Simulation summary

We ran MACE-MPA-0 (machine-learned potential) on Zr₃Ni₄SiGe₃ [Imm2, orthorhombic] and found that its transverse speed of sound in a polycrystal is 3.447 km/s and its elastic Debye temperature is 462.0 K. When Fe₂Pd₅Pt [I4/mmm, tetragonal] is calculated with EAM (force field), the transverse speed of sound in a polycrystal is 2.269 km/s and the elastic Debye temperature is 315.8 K. When Co8MnAl3Ga4 [Pm-3m] is calculated with SevenNet-0 (machine-learned potential), the transverse speed of sound in a polycrystal is 2.913 km/s and the elastic Debye temperature is 427.0 K. We ran DFT-PBEsol on Li4SnO4 [Cmcm] and found that its transverse speed of sound in a polycrystal is 3.372 km/s and its elastic Debye temperature is 510.4 K. When CaMnFeC₂ [Fdd2, orthorhombic] is calculated with PET-OMat-S (machine-learned potential), the transverse speed of sound in a polycrystal is 3.938 km/s and the elastic Debye temperature is 582.7 K. When Cs₂RbK₂LiBi₂ [R3m, rhombohedral] is calculated with DFT-PBEsol, the transverse speed of sound in a polycrystal is 1.181 km/s and the elastic Debye temperature is 112.8 K. We ran DFT-r2SCAN on Sc₄AsTe₃Se [Cm, monoclinic] and found that its transverse speed of sound in a polycrystal is 2.702 km/s and its elastic Debye temperature is 301.3 K. We ran MACE-MPA-0+D3(BJ) (machine-learned potential) on Ba₂SrIn₂As₃P [Cm, monoclinic] and found that its transverse speed of sound in a polycrystal is 2.004 km/s and its elastic Debye temperature is 216.2 K. When FePdNi₂Pt [P1, triclinic] is calculated with EAM (force field), the transverse speed of sound in a polycrystal is 1.974 km/s and the elastic Debye temperature is 286.4 K. We ran SevenNet-0 (machine-learned potential) on Ca₂MgInO [P4/mmm, tetragonal] (remark: doubtful: it relaxed to a cell whose proportions differ from the given one's by over 8%) and found that its transverse speed of sound in a polycrystal is 2.966 km/s and its elastic Debye temperature is 356.4 K. We ran EAM (force field) on Co₄CuPt₃Ni₆ [P1, triclinic] and found that its transverse speed of sound in a polycrystal is 2.240 km/s and its elastic Debye temperature is 331.9 K. When LaY5As5P [Cm] is calculated with PET-MAD-S 1.6 (machine-learned potential), the transverse speed of sound in a polycrystal is 3.112 km/s and the elastic Debye temperature is 349.5 K. When Zr₃Co₃ZnHg₂ [Amm2, orthorhombic] is calculated with MACE-MPA-0 (machine-learned potential), the transverse speed of sound in a polycrystal is 2.083 km/s and the elastic Debye temperature is 271.1 K. When Rh5SiGe2 [Pmc21] is calculated with MACE-MPA-0 (machine-learned potential), the transverse speed of sound in a polycrystal is 2.691 km/s and the elastic Debye temperature is 372.1 K. When Mg4ZnCdO6 [Pm] is calculated with DFT-PBEsol, the transverse speed of sound in a polycrystal is 4.233 km/s and the elastic Debye temperature is 648.1 K. When Mg₄Zn₄Te₃Se₅ [P1, triclinic] is calculated with PET-OMat-S+D3(BJ) (machine-learned potential), the transverse speed of sound in a polycrystal is 2.000 km/s and the elastic Debye temperature is 224.2 K.